compound & case & functional & remark & result \\
\hline
interstitial O near the interface of SiO2 on the polar faces of 4H-SiC & 4.6 Å into the 4H-SiC from interface 1, the Si face, (0001), of 4H-SiC against SiO2, bonded to 1 C + 1 Si at charge 0, bonded to 3 Si at charge -2, Fermi level at the VBM of 4H-SiC, against O2 molecules & HISS & one site in one model; not checked against measurements & E_f (q = 0) 0.30 eV; E_f (q = -2) 6.94 eV \\
HCOO/Ru(0001) (methylcyclopentadienyl precoverage 1.9 nm⁻²) & supercell area of 1.59 nm² & optB88-vdW//rev-vdW-DF2 & the same calculation in rev-vdW-DF2 missed its lab check on clean surfaces & formation energy w.r.t. H2O(g) + CH4(g) + H2(g) 0.27 eV \\
BH2 adsorbed on Mo(110) precovered with 2.3 acac per nm² & 1.75 nm² cell, acac: acetylacetonate & r2SCAN+rVV10//rev-vdW-DF2 & the same calculation in rev-vdW-DF2 missed its lab check on clean surfaces; the layer rearranges into a higher form than its reference, and a lower one may exist; the layer has a lower arrangement that the search missed & E_form using BH3 gas and H2 gas as references -2.54 eV \\
atomic H adsorbed on Si-terminated tetragonal MoSi2(112) precovered with 2.4 (CH3)3CN per nm² & 1.65 nm² cell & RPBE//rev-vdW-DF2 & the same calculation in rev-vdW-DF2 missed its lab check on clean surfaces & ΔE_f (vs. H2(g)) -0.50 eV \\
AlCl2 adsorbate on Ni2Al3(10-11), Al-terminated & - & r2SCAN+rVV10//rev-vdW-DF2 & the same calculation in rev-vdW-DF2 missed its lab check & reaction energy of formation from solid aluminum, gaseous HCl and gaseous H2 -3.41 eV \\
an N vacancy near the interface of Si3N4 on the polar faces of Al0.25Ga0.75N & 5.0 Å into the amorphous Si3N4 from interface 1, the metal face, (0001), of Al0.25Ga0.75N against Si3N4, at a site bonded to 3 Si, Fermi level at the VBM of Al0.25Ga0.75N, against N2 molecules & DFT-HSE06 & one site in one model; includes a wider rearrangement of the stack; the carrier is trapped on other atoms nearby; not checked against measurements & E_f (q = +2) -3.98 eV \\
Ga_As near the Al2O3/As-terminated GaAs(001) interface & 3.4 Å into the GaAs from interface 2, the lower As-terminated (001) face of GaAs against Al2O3, at a site bonded to 4 Ga, Fermi level at the VBM of GaAs, against α-Ga and grey As & DFT-r2SCAN & one site in one model; not converged with the cell's size; not checked against measurements & E_f (q = 0) 1.93 eV \\
interstitial Li near the a-HfO2/a-InGaZn4O7 interface & 1.6 Å into the amorphous InGaZn4O7 from interface 2, bonded to 4 O + 1 Zn at charge +1, Fermi level at the VBM of amorphous InGaZn4O7, against bcc Li & HISS & one site in one model; includes a wider rearrangement of the stack; a hybrid's energy for a metal is a doubtful reference; not checked against measurements & E_f (q = +1) -4.64 eV \\
Cl interstitial in amorphous In-Ga-Zn-O (In:Ga:Zn = 2:1:2) & at a site where it relaxes in charge state -1 to a chloride ion with one Cl–Zn bond of 2.36 Å and two Cl–In bonds of 2.58 and 2.83 Å, Fermi level at the CBM, relative to ½Cl2 & HISS & a learned potential made the glass; not checked against measurements; one site in one model; includes a lasting rearrangement of the glass & E_f (q = -1) -2.26 eV \\
SiH3SiHSiH2* on Co/Si-terminated CoSi2(110) & - & r2SCAN+rVV10//rev-vdW-DF2 & the same calculation in rev-vdW-DF2 missed its lab check; some starts fell apart, so it may be short-lived & E_form using SiH4 gas and H2 gas as references -1.97 eV \\
Cu on In's site near the interface of amorphous HfO2 on amorphous In3GaZn2O8 & 0.6 Å into the amorphous In3GaZn2O8 from interface 2, at a site bonded to 6 O, Fermi level at the VBM of amorphous In3GaZn2O8, against fcc Cu and tetragonal In & DFT-r2SCAN & one site in one model; not checked against measurements & E_f (q = -1) 4.57 eV \\
Rh(cod)Cp adsorbed on Rh(211) precovered with 7.9 NH per nm² & 1.78 nm² cell, cod: 1,5-cyclooctadiene & optB88-vdW//rev-vdW-DF2 & the same calculation in rev-vdW-DF2 missed its lab check on clean surfaces & formation energy (against Rh(cod)Cp(g)) -1.24 eV \\
F on O's site in amorphous In-Zn oxide (In:Zn = 1:3) & at an O site originally bonded to Zn at 1.95 Å, Zn at 2.00 Å, Zn at 2.03 Å, In at 2.05 Å, Fermi level at the conduction band minimum, against ½F2 and ½O2 & HSE06 (relaxed in HSE06) & a learned potential made the glass; not checked against measurements; one site in one model; includes a lasting rearrangement of the glass & E_f (q = +1) -1.13 eV \\
ZrCpCl2 adsorbed on Al-terminated D023-ZrAl3(110) & - & optB88-vdW//rev-vdW-DF2 & the same calculation in rev-vdW-DF2 missed its lab check & formation energy (reference phases: Zr(s), CH4(g), HCl(g), H2(g)) -0.10 eV \\
OH adsorbate on Ir(100) & - & RPBE//rev-vdW-DF2 & the same calculation in rev-vdW-DF2 missed its lab check & E_form using H2O gas and H2 gas as references 0.09 eV \\
hfac adsorbed on Al/Cu-terminated θ-CuAl2(101) & hfac: hexafluoroacetylacetonate & r2SCAN+rVV10//rev-vdW-DF2 & the same calculation in rev-vdW-DF2 missed its lab check; the surface itself rearranges & formation energy referenced to gas-phase H2O, CH4, HF and H2 8.07 eV \\
a Ga vacancy near the interface of pseudomorphic In0.5Ga0.5As on InP(001) & 2.3 Å into the In0.5Ga0.5As from interface 1, at a site bonded to 4 As, Fermi level at the VBM of In0.5Ga0.5As, against α-Ga & HISS & one site in one model; a hybrid's energy for a metal is a doubtful reference; not checked against measurements & E_f (q = -2) 5.12 eV; E_f (q = -3) 5.83 eV \\
N vacancy near the interface of a Si3N4 layer on the polar faces of GaN & Si3N4/GaN interface #2 (N-polar, (000-1)), 3.7 Å on the amorphous Si3N4 side, bonded to 3 Si, E_F at the valence-band top of GaN, N2 molecules as reference & HISS & one site in one model; includes a wider rearrangement of the stack; not converged with the cell's size; not checked against measurements & E_f (q = +3) -3.15 eV; E_f (q = +2) -1.78 eV; E_f (q = -1) 3.45 eV \\
an O vacancy near the interface of amorphous La2O3 on amorphous HfO2 & 2.3 Å into the amorphous HfO2 from interface 1, at a site bonded to 3 Hf, Fermi level at the VBM of amorphous La2O3, against O2 molecules & HISS & one site in one model; not converged with the cell's size; a lower structure may be missing; not checked against measurements & E_f (q = +2) -1.81 eV \\
near-interface V_O in a HfO2/SiO2/Si(001) heterostructure & 0.1 Å into the amorphous SiO2 from interface 3, the second interface of SiO2 with HfO2, at a site bonded to 3 Hf, Fermi level at the VBM of Si, against O2 molecules & HISS & one site in one model; not checked against measurements & E_f (q = +1) 5.82 eV; E_f (q = 0) 6.35 eV \\
fluorine interstitial (F_i) in amorphous In-Ga oxide with In:Ga = 2:1 & site where it relaxes to a fluoride ion in the -1 charge state, F coordinated to Ga (1.98 Å) and In (2.26 Å), Fermi level at the CBM, relative to ½F2 & DFT-HSE06 & a learned potential made the glass; not checked against measurements; one site in one model & E_f (q = -1) -2.89 eV \\
SiF adsorbed on Si-terminated tetragonal WSi2(112) precovered with 4.8 Cl per nm² & 1.24 nm² cell & RPBE//rev-vdW-DF2 & the same calculation in rev-vdW-DF2 missed its lab check on clean surfaces & formation energy w.r.t. HF(g) + SiH4(g) + H2(g) -0.83 eV \\
H_i in the interfacial region of Al2O3 on Ge(001) & 3.9 Å into the Ge from interface 1, the upper (001) face of Ge against Al2O3, bonded to 2 Ge at charge +1, bonded to 1 Ge at charge -1, Fermi level at the VBM of Ge, against H2 molecules & DFT-HSE06 & one site in one model; not checked against measurements & E_f (q = +1) 1.19 eV; E_f (q = 0) 1.59 eV; E_f (q = -1) 1.88 eV \\
oxygen vacancy near the a-La2O3/a-SiO2 interface & a-La2O3, 1.8 Å from interface 1, 4-La-bonded site, E_F at a-La2O3 VBM, chemical potential from the O2 molecule & HISS & one site in one model; not checked against measurements & E_f (q = 0) 6.68 eV \\
SiHCl2 adsorbed on the C6H6-precovered, Si-terminated C54-TiSi2(111) surface (1.7 C6H6/nm²) & supercell area of 1.82 nm² & RPBE//rev-vdW-DF2 & the same calculation in rev-vdW-DF2 missed its lab check on clean surfaces & formation energy w.r.t. HCl(g) + SiH4(g) + H2(g) -1.52 eV \\
an O vacancy in amorphous Ga-Sn-Zn oxide (Ga:Sn:Zn = 1:2:4) & mean over sites, Fermi level at the conduction band minimum, against ½O2 & DFT-r2SCAN & a learned potential made the glass; not checked against measurements & E_f (q = +2) 3.11 eV \\
interstitial H near the interface of amorphous Al2O3 on SnO(001) & 0.0 Å into the SnO from interface 1, bonded to 1 O at charge +1, bonded to 1 Sn at charge -1, Fermi level at the VBM of SnO, against H2 molecules & HSE06+D3(BJ) & one site in one model; includes a wider rearrangement of the stack; not checked against measurements & E_f (q = +1) 0.22 eV \\
an interstitial O2 molecule in amorphous In-Ga oxide (In:Ga = 1:5) & at a site beside a void where it rests at charge 0 as a triplet O2 molecule, with O bonded to no metal, and O bonded to no metal, Fermi level at the conduction band minimum, against O2 gas & DFT-HSE06 & a learned potential made the glass; not checked against measurements, and a related check on crystals missed; without dispersion; one site in one model & E_f (q = 0) 0.69 eV; E_f (q = -1) 0.20 eV; E_f (q = -2) -0.74 eV \\
Ga at the Al site near the GaN(0001) interface with Al2O3 on top & 4.9 Å into the amorphous Al2O3 from interface 2, the N face, (000-1), of GaN against Al2O3, at a site bonded to 5 O, Fermi level at the VBM of GaN, against α-Ga and fcc Al & DFT-HSE06 & one site in one model; a hybrid's energy for a metal is a doubtful reference; not checked against measurements & E_f (q = 0) 3.03 eV \\
amorphous In-Zn-O (In:Zn = 1:2) containing one interstitial O2 molecule & at a site beside a void where it rests at charge 0 as a triplet O2 molecule, with O bonded to Zn at 2.25 Å, Zn at 2.41 Å, and O bonded to no metal, Fermi level at the conduction band minimum, against O2 gas & DFT-HSE06 & a learned potential made the glass; not checked against measurements, and a related check on crystals missed; without dispersion; one site in one model & E_f (q = -2) 0.39 eV \\
Cl on O's site in amorphous In-Ga-Zn oxide (In:Ga:Zn = 2:3:1) & at an O site originally bonded to Ga at 1.88 Å, Ga at 2.02 Å, Zn at 2.12 Å, In at 2.22 Å, Fermi level at the conduction band minimum, against ½Cl2 and ½O2 & HISS & a learned potential made the glass; not checked against measurements; one site in one model; includes a lasting rearrangement of the glass & E_f (q = +1) 2.42 eV \\
SiHI2 at Ni-terminated Ni2Si(100) (δ phase, b < a < c axis convention) precovered by 5.7 Cl per nm² & supercell area of 1.05 nm² & rev-vdW-DF2 & this method missed its lab check on clean surfaces & formation energy w.r.t. HI(g) + SiH4(g) + H2(g) -3.16 eV \\